First-principles data

crystal & space group & method & mixing energy relative to NaSrP and NaBaP in the P6̄2m structure [meV/atom] \\
\hline
Na₃Ba₂SrP₃ & Amm2 & r2SCAN+SOC & 2.948 \\